Calculated properties

clean Cu(111) surface, N atom (bonded to 2 C and Mo, and to Cu of the surface; one of 2 alike) of intact adsorbed Mo(NtBu)2(NMe2)2, θ = 0.67 nm⁻² | r2SCAN ΔSCF on r2SCAN+rVV10 geometries (remark: not checked against measurements) | core-level N 1s binding-energy shift (relative to N bonded to 2 C and Mo in gaseous Mo(NtBu)2(NMe2)2, after adding the adsorbate-free surface's work function) 0.36 eV | initial-state part of the N 1s shift (relative to N bonded to 2 C and Mo in gaseous Mo(NtBu)2(NMe2)2, after adding the adsorbate-free surface's work function) 2.43 eV | final-state (screening) part of the N 1s shift (relative to N bonded to 2 C and Mo in gaseous Mo(NtBu)2(NMe2)2, after adding the adsorbate-free surface's work function) -2.07 eV